Calculated properties

Formula	Method	Remark	Result
Fd-3m LuRh<sub>2</sub> (100)/R-3m MgCN<sub>2</sub> (01-12) junction	r2SCAN+rVV10	this method failed a lab check: work of separation	ideal work of separation 1.19 J m⁻²
Immm LiC (101)/R3m BaTiO<sub>3</sub> (11-20) junction	r2SCAN+rVV10	-	ideal work of separation 1.05 J m⁻²; shortest nearest-neighbor distance across the interface 1.86 Å; dipole potential step across the interface -0.696 eV
R-3m LiPb(11-20) on P-6m2 WC(11-20)	r2SCAN+rVV10	-	ideal work of separation 2.37 J m⁻²; shortest nearest-neighbor distance across the interface 2.07 Å; work function difference (film minus the substrate) -0.988 eV
Fm-3m Cu (110)/P-6m2 InSe (0001) junction, coincidence cell 2	r2SCAN+rVV10	this method failed a lab check: work of separation	ideal work of separation 0.896 J m⁻²
Fm-3m TiN (100)/P-4m2 AlInAs<sub>2</sub> (001) [zincblende (100)] junction	r2SCAN+rVV10	this method failed a lab check: work of separation	ideal work of separation 1.04 J m⁻²
Pm-3m TmAu (100)/Ibam SiS<sub>2</sub> (010) junction	r2SCAN+rVV10	this method failed a lab check: work of separation	ideal work of separation 2.36 J m⁻²
interface between Bi (0001) and CdF<sub>2</sub> (111)	r2SCAN+rVV10	this method failed a lab check: a work of adhesion's change between two substrates	ideal work of separation 0.400 J m⁻²; work of adhesion (capped at twice the metal surface energy) 0.401 J m⁻²
P4<sub>2</sub>/mnm TaO<sub>2</sub> (100)/P-3m1 AgScSe<sub>2</sub> (10-10) junction	r2SCAN+rVV10	this method failed a lab check: work of separation	ideal work of separation 0.906 J m⁻²
P-3m1 CaMg2N2(0001) on Pm-3m BaSnO3(100)	r2SCAN+rVV10	-	ideal work of separation 2.03 J m⁻²; shortest nearest-neighbor distance across the interface 2.04 Å; dipole potential step across the interface -1.23 eV
Fm-3m Na<sub>2</sub>S (111)/Fd-3m Ge (111) junction	r2SCAN+rVV10	-	ideal work of separation 0.454 J m⁻²; shortest nearest-neighbor distance across the interface 2.42 Å; dipole potential step across the interface -2.91 eV
Fm-3m Al (111)/I4/mcm Mo<sub>5</sub>Si<sub>3</sub> (101) junction, coincidence cell 3	r2SCAN+rVV10	-	ideal work of separation 3.31 J m⁻²; shortest nearest-neighbor distance across the interface 2.54 Å; work function difference (film minus the substrate) -0.473 eV
Im-3m Nb (110)/R-3m CuInO<sub>2</sub> (01-12) junction	r2SCAN+rVV10	this method failed a lab check: work of separation	ideal work of separation 2.90 J m⁻²
Pm-3n Mo<sub>3</sub>Ga (100)/Im-3m W (100) junction	r2SCAN+rVV10	-	ideal work of separation 5.66 J m⁻²; shortest nearest-neighbor distance across the interface 2.60 Å; work function difference (film minus the substrate) -0.416 eV
Pnma SrCaGe (100)/Fm-3m SrTe (100) junction	r2SCAN+rVV10	-	ideal work of separation 0.721 J m⁻²; shortest nearest-neighbor distance across the interface 3.13 Å; dipole potential step across the interface -0.438 eV
P6<sub>3</sub>mc CdSe (10-10)/Fm-3m CaO (100) junction	r2SCAN+rVV10	-	ideal work of separation 0.532 J m⁻²; shortest nearest-neighbor distance across the interface 2.28 Å; dipole potential step across the interface 1.78 eV
Fm-3m Al (111)/P-3c1 Mg<sub>4</sub>Ta<sub>2</sub>O<sub>9</sub> (0001) junction	r2SCAN+rVV10	this method failed a lab check: work of separation	ideal work of separation 0.614 J m⁻²